According to DFT (PBE), a neutral missing gallium atom (v_Ga) (site 2 of 2) in InGaN₂ in P3m1 (32-atom cell, μi = μi(pure element)) (remark: doubtful: it includes the strain energy of another functional's geometry) has an energy of formation of 6.2 eV. According to WC, a neutral missing calcium atom (v_Ca) in alpha-calcium fluoride (F-rich limit, 24-atom supercell) has an energy of formation of 1.7 eV. According to DFT-LDA, neutral silicon on the germanium site (Si_Ge) in Si₂GeN₄ in P2₁/m (42-atom cell, μi = μi(pure element)) (remark: doubtful: it includes the strain energy of another functional's geometry) has an energy of formation of -2.2 eV. According to DFT (PBEsol), a neutral antimony interstitial (Sbᵢ) in alpha-lithium antimonide (Sb-rich limit, 24-atom supercell) has an energy of formation of 0.7 eV. At the PBE+D3(BJ) level, a neutral missing vanadium atom (Va_V) in GaVTe₄ in P2/m (24-atom cell, μi = μi(pure element)) shows an energy of formation of 2.1 eV. At the DFT (PBE) level, a neutral missing strontium atom (v_Sr) in double perovskite strontium nickel molybdate in I4/m (40-atom cell, μi = μi(pure element)) (remark: doubtful: it includes the strain energy of another functional's geometry) shows an energy of formation of 6.7 eV. At the PBE+D3 level, neutral hydrogen in an interstitial position (Hᵢ) in SnSiO₄ in C222₁ (24-atom cell, μi = μi(pure element)) (remark: doubtful: it includes the strain energy of another functional's geometry) shows an energy of formation of 0.5 eV. At the WC level, a neutral missing arsenic atom (v_As) (site 2 of 4) in Ga₅AlAs₄Sb₂ in P1 (24-atom cell, μi = μi(pure element)) (remark: doubtful: it includes the strain energy of another functional's geometry) shows an energy of formation of 2.4 eV.